Computed values

crystal	system	method	remark	result
α-cristobalite SiO2(101) with 4.9 single silanols per nm²	reaction O-H* + B2H6 → O-B2H5* + H2 (first ligand exchange), 1.63 nm² cell	transition-state theory on ωB97M-V//r²SCAN+rVV10	r2SCAN+rVV10 missed its lab check on barriers; a lower path may exist; other bonds change too	log10 of the gas-surface reaction rate in s⁻¹ per free site at a reactant gas pressure of 1 Torr and 100 °C -8.1; log10 of the gas-surface reaction rate in s⁻¹ per free site at a reactant gas pressure of 1 Torr and 200 °C -6.0; log10 of the gas-surface reaction rate in s⁻¹ per free site at a reactant gas pressure of 1 Torr and 300 °C -4.6; log10 of the gas-surface reaction rate in s⁻¹ per free site at a reactant gas pressure of 1 Torr and 400 °C -3.6; base-10 logarithm of the rate constant (s⁻¹) at 100 °C, with the adsorbed state as the initial state -1.5; base-10 logarithm of the rate constant (s⁻¹) at 200 °C, with the adsorbed state as the initial state 1.2
hydrogen-passivated silicon (110) surface outside the reaction site	reaction Ge2H6(g) → Ge2H5* + H* (dissociative adsorption) at two bonded surface atoms (bare Si and bare Si), 1.25 nm² cell	transition-state theory on r²SCAN+rVV10	this method missed its lab check on barriers	log10 of the gas-surface reaction rate in s⁻¹ per free site at a reactant gas pressure of 1 Torr and 400 °C 2.9; log10 of the gas-surface reaction rate in s⁻¹ per free site at a reactant gas pressure of 1 Torr and 600 °C 2.7; log10 of the gas-surface reaction rate in s⁻¹ per free site at a reactant gas pressure of 1 Torr and 800 °C 2.6; log10 of the gas-surface reaction rate in s⁻¹ per free site at a reactant gas pressure of 1 Torr and 1000 °C 2.6; base-10 logarithm of the rate constant (s⁻¹) at 400 °C, with the adsorbed state as the initial state 10.5; base-10 logarithm of the rate constant (s⁻¹) at 600 °C, with the adsorbed state as the initial state 11.0
Si(001)-2×1 with H termination	reaction SnCl2(g) + H* → SnHCl2* (insertion in a surface bond) at a surface Ge atom next to Ge, 2.36 nm² cell	transition-state theory on HSE06-D3(BJ)//r²SCAN+rVV10 with a ωB97M-V cluster correction	not checked against measurements	log10 of the pseudo-first-order rate constant (s⁻¹) for reaction of a free site with the gas at 1 Torr and 400 °C -5.3; log10 of the pseudo-first-order rate constant (s⁻¹) for reaction of a free site with the gas at 1 Torr and 600 °C -3.6; log10 of the pseudo-first-order rate constant (s⁻¹) for reaction of a free site with the gas at 1 Torr and 800 °C -2.6; log10 of the pseudo-first-order rate constant (s⁻¹) for reaction of a free site with the gas at 1 Torr and 1000 °C -1.8; log_10 k(400 °C) for barrier crossing by the adsorbed reactant (k in s⁻¹) 1.6; log_10 k(600 °C) for barrier crossing by the adsorbed reactant (k in s⁻¹) 4.2